Simulation summary

compound, space group, method, density [g/cm³], energy above competing phases [meV/atom], cohesive energy [eV/atom]
BaGe2Se5, Fd-3m, r²SCAN+rVV10, 4.70, 18, 3.84